Calculated properties

When amorphous La0.9Hf0.1O1.55 on InAlAs2 is calculated with r2SCAN (remark: a learned potential made the glass; this method failed its lab check), the density of the dielectric is 6.406 g/cm^3 and the insulator ε∞ is 4.188. When the a-Tb0.6P0.4O1.9/Ge7Sn interface is calculated with r2SCAN (remark: a learned potential made the glass; this method failed its lab check), the density of the dielectric is 5.621 g/cm^3 and the insulator ε∞ is 3.027. We ran r2SCAN on amorphous Hf0.6La0.4O1.31N0.33 on GaN (remark: a learned potential made the glass) and found that its density of the dielectric is 7.930 g/cm^3 and its insulator ε∞ is 4.691. We ran r2SCAN on the a-Zr0.8Nb0.2O2.1/4H-SiC interface (remark: a learned potential made the glass) and found that its density of the dielectric is 4.962 g/cm^3 and its insulator ε∞ is 4.450. When the a-Ta0.9Sm0.1O2.4/GaN interface is calculated with r2SCAN (remark: a learned potential made the glass), the density of the dielectric is 6.884 g/cm^3 and the insulator ε∞ is 3.879. When amorphous Ti0.6Nd0.4O1.8 on InGaP2 is calculated with r2SCAN (remark: a learned potential made the glass; this method failed its lab check), the density of the dielectric is 4.973 g/cm^3 and the insulator ε∞ is 4.408. When the a-Al0.6Dy0.4O1.5/4H-SiC interface is calculated with r2SCAN (remark: a learned potential made the glass), the density of the dielectric is 5.436 g/cm^3 and the insulator ε∞ is 3.145. We ran r2SCAN on the a-Ta2O5/GaAs interface (remark: a learned potential made the glass; this method failed its lab check) and found that its density of the dielectric is 6.855 g/cm^3 and its insulator ε∞ is 3.909. We ran r2SCAN on amorphous Y0.7Ti0.3O1.65 on GaN (remark: a learned potential made the glass) and found that its density of the dielectric is 4.665 g/cm^3 and its insulator ε∞ is 4.083. We ran r2SCAN on the a-Ga0.6Zr0.4O1.24N0.31/Si interface (remark: a learned potential made the glass; this method failed its lab check) and found that its density of the dielectric is 5.102 g/cm^3 and its insulator ε∞ is 4.269. We ran r2SCAN on amorphous Hf2In2O7 on GaN (remark: a learned potential made the glass) and found that its density of the dielectric is 7.991 g/cm^3 and its insulator ε∞ is 4.172. We ran r2SCAN on the a-Zr0.9Al0.1O1.95/4H-SiC interface (remark: a learned potential made the glass) and found that its density of the dielectric is 5.057 g/cm^3 and its insulator ε∞ is 4.309. When amorphous Al2Ti2O7 on Ge is calculated with r2SCAN (remark: a learned potential made the glass; this method failed its lab check), the density of the dielectric is 3.139 g/cm^3 and the insulator ε∞ is 3.646. We ran r2SCAN on amorphous Si0.6Be0.4O0.97N0.42 on 4H-SiC (remark: a learned potential made the glass) and found that its density of the dielectric is 2.422 g/cm^3 and its insulator ε∞ is 2.725. We ran r2SCAN on the a-Zr0.7La0.3O1.85/InAlAs2 interface (remark: a learned potential made the glass; this method failed its lab check) and found that its density of the dielectric is 5.411 g/cm^3 and its insulator ε∞ is 4.270. We ran r2SCAN on the a-Ta0.9Sn0.1O2.45/GaN interface (remark: a learned potential made the glass) and found that its density of the dielectric is 6.741 g/cm^3 and its insulator ε∞ is 3.828.